Simulation summary

1. amorphous In-Zn oxide (In:Zn = 2:1), O atom (neighbours In at 2.13 Å (which has 5 O), In at 2.16 Å (6 O), In at 2.18 Å (6 O)), defect-free, quenched sample 3, 1 eV broadening, energy scale calibrated to ZnO's measured peak: r²SCAN with a full core hole (remark: not checked against measurements; a learned potential made the glass) O K-edge absorption cross section at the 1st of 4 peaks 1.04 Mb, σ_abs at O K-edge peak 2 of 4 0.83 Mb, σ_abs at the 3rd of 4 O K-edge peaks 0.76 Mb, O K-edge XAS intensity at the top of peak 4 of 4 (as a cross section) 0.32 Mb
2. amorphous indium gallium zinc oxide with an atomic ratio of In:Ga:Zn = 3:1:2, O atom (neighbours In at 2.11 Å (which has 6 O), In at 2.14 Å (6 O), In at 2.18 Å (6 O), In at 2.43 Å (7 O), Zn at 2.49 Å (5 O)), defect-free, quenched sample 6, 1 eV broadening, energy scale calibrated to ZnO's measured peak: r²SCAN with half a core hole (remark: not checked against measurements; a learned potential made the glass) O K-edge absorption cross section at the 1st of 2 peaks 1.04 Mb, σ_abs at O K-edge peak 2 of 2 1.08 Mb
3. amorphous In-Zn oxide (In:Zn = 1:1), O atom (neighbours Zn at 1.96 Å (which has 4 O), In at 2.11 Å (5 O), In at 2.17 Å (4 O), In at 2.37 Å (6 O); 2.52 Å from the defect) at an O vacancy (charge +2; the missing O was bonded to 4 In; nearest metals In at 2.2 Å, In at 2.3 Å, In at 2.4 Å, In at 2.8 Å and Zn at 3.2 Å), 1 eV broadening, energy scale calibrated to ZnO's measured peak: LAK with a full core hole on r²SCAN geometries (remark: not checked against measurements; a learned potential made the glass) O K-edge absorption cross section at the 1st of 3 peaks 0.98 Mb, σ_abs at O K-edge peak 2 of 3 0.73 Mb, σ_abs at the 3rd of 3 O K-edge peaks 0.46 Mb
4. amorphous GaZnO_x (Ga/Zn = 1/2), O atom (neighbours Ga at 1.79 Å (which has 4 O), Zn at 1.93 Å (4 O), Zn at 1.97 Å (4 O)), defect-free, quenched sample 3, 1 eV broadening, energy scale calibrated to ZnO's measured peak: r²SCAN with a full core hole (remark: not checked against measurements; a learned potential made the glass) O K-edge absorption cross section at the 1st of 2 peaks 1.04 Mb, σ_abs at O K-edge peak 2 of 2 1.08 Mb
5. amorphous indium gallium zinc oxide with an atomic ratio of In:Ga:Zn = 3:2:1, O atom (neighbours Ga at 1.86 Å (which has 4 O), Ga at 1.88 Å (4 O), In at 2.07 Å (5 O)), defect-free, quenched sample 2, 1 eV broadening, energy scale calibrated to ZnO's measured peak: LAK with a full core hole on r²SCAN geometries (remark: not checked against measurements; a learned potential made the glass) O K-edge absorption cross section at the 1st of 2 peaks 1.06 Mb, σ_abs at O K-edge peak 2 of 2 0.81 Mb
6. amorphous InGaZnO4 cooled from the melt at 270 K/ps, O atom (neighbours Zn at 1.93 Å (which has 4 O), In at 2.06 Å (5 O), In at 2.13 Å (6 O)), defect-free, quenched sample 6, 1 eV broadening, energy scale calibrated to ZnO's measured peak: r²SCAN with a full core hole (remark: not checked against measurements; a learned potential made the glass) O K-edge absorption cross section at the 1st of 2 peaks 0.94 Mb, σ_abs at O K-edge peak 2 of 2 0.71 Mb
7. amorphous InGaO_x (In/Ga = 1/2), O atom (neighbours Ga at 1.85 Å (which has 4 O), Ga at 1.87 Å (4 O), Ga at 1.91 Å (4 O); 2.35 Å from the defect) at an O vacancy (charge +2; the missing O was bonded to 4 Ga; nearest metals Ga at 2.1 Å, Ga at 2.1 Å, Ga at 2.1 Å, Ga at 2.2 Å and Ga at 3.3 Å), 1 eV broadening, energy scale calibrated to ZnO's measured peak: r²SCAN with half a core hole (remark: not checked against measurements; a learned potential made the glass) O K-edge absorption cross section at the 1st of 4 peaks 1.09 Mb, σ_abs at O K-edge peak 2 of 4 1.02 Mb, σ_abs at the 3rd of 4 O K-edge peaks 0.71 Mb, O K-edge XAS intensity at the top of peak 4 of 4 (as a cross section) 0.46 Mb
8. amorphous InZnO_x (In/Zn = 5/1), O atom (neighbours In at 2.08 Å (which has 5 O), In at 2.12 Å (5 O), In at 2.24 Å (6 O), In at 2.27 Å (6 O); 3.43 Å from the defect) at an O vacancy (charge +2; the missing O was bonded to 4 In; nearest metals In at 2.3 Å, In at 2.5 Å, In at 2.6 Å, In at 2.7 Å and Zn at 3.2 Å), 1 eV broadening, energy scale calibrated to ZnO's measured peak: r²SCAN with half a core hole (remark: not checked against measurements; a learned potential made the glass) O K-edge absorption cross section at the 1st of 3 peaks 1.12 Mb, σ_abs at O K-edge peak 2 of 3 0.88 Mb, σ_abs at the 3rd of 3 O K-edge peaks 0.69 Mb